First-principles data

CsTlVF₂Br₄ (space group #119) by DFT-PBEsol (remark: doubtful) → conduction-band effective mass 8.91 m₀
C₁₆H₈N₂ (space group #2), pressure: 4 GPa by DFT (LDA) → conduction-band effective mass 1.46 m₀
beta-krypton difluoride (space group #136), pressure: 2 GPa by HSE06+D3 → conduction-band effective mass 1.05 m₀
hemusite (Cu₆SnMoS₈), pressure: 8 GPa by DFT-r2SCAN → conduction-band effective mass 2.59 m₀